DFT results

Crystal, Symmetry, System, Theory, Density of states within about 0.2 eV of the Fermi level [states/eV per atom]
ScNbC₂ (101̄0) surface, R3̄m, 5.5 Å thick film, GGA-PBE, 0.733